- Ra2(NO3)(OH)3 in P-62m: DFT-r2SCAN energy separation between the two highest valence bands 0.44 eV
- YMgRh in Pnma: DFT-r2SCAN atomic volume 20.6 Å³ per atom
- CeP2S6 in P4_2/m: DFT-HSE06 calculated smallest direct gap 1.75 eV, bandgap calculated with spin–orbit coupling (SOC) 1.63 eV, calculated minimum vertical band gap in the presence of SOC 1.63 eV
- SrSb3 in C2/m, 121Sb Mössbauer resonance: r2SCAN+rVV10 average isomer shift relative to InSb -1.22 mm/s
- CaLaCu2 in Fm-3m: DFT-r2SCAN number of electrons in occupied 5d states per La atom 2.9, centre of gravity of the occupied La 5d states with respect to the Fermi energy -1.78 eV, number of electrons in occupied 4f states per La atom 0.1, centre of gravity of the occupied La 4f states with respect to the Fermi energy -1.71 eV, number of electrons in occupied 3d states per Cu atom 9.8, centre of gravity of the occupied Cu 3d states with respect to the Fermi energy -2.98 eV
- Ba3Rh2RuO9 in R3m: DFT-r2SCAN site-averaged Ru spin moment (incl. induced contributions) 2 μB
- Mn2As in Pm: DFT-r2SCAN bulk elastic modulus 75 GPa
- Zr3Cu6Ga5 in Immm: DFT-r2SCAN L* 77, a* value 0.00, color parameter b* 7, CIE 1976 a,b chroma 7